We ran DFT (PBEsol) on TaRuFeIn (F-43m) and found that its mean atomic volume is 14.8 Å^3/atom.
When GaSb (Pa-3) (-1.6% biaxial strain in the (111) plane) is calculated with DFT (PBEsol), the mean atomic volume is 25.5 Å^3/atom.